1. NaBaAlH6 in F-43m: DFT-r2SCAN bulk modulus 32 GPa
2. Cu3FeSe4 in P-43m, cubic: DFT-r2SCAN magnetic moment 0.38 μB per atom
3. CaGa2Sb2 in R-3m, rhombohedral: DFT-r2SCAN energy of the cheapest swap of two unlike atoms 1.59 eV
4. ScCrGe2 in Pbam, orthorhombic, neutral scandium monovacancy (V_{Sc}): DFT-r2SCAN change of the net moment by a vacancy 0.00 μB